DFT results

At the DFT-HSE06 level, Lu2Cu2O2SeS [P4mm] shows a calculated Eg of 2.35 eV.
According to DFT-HSE06, C14H28CdN2O12S2 [P-1] has a calculated Eg of 5.19 eV.